Computed values

Calculations on W4S7Se (P3m1) (-1% biaxial strain in the (0001) plane) with HSE06@PBE yield a computed VBM–CBM gap of 1.2 eV.
Calculations on SnGeO2 (Cm) with DFT (LDA) yield a computed VBM–CBM gap of 1.4 eV.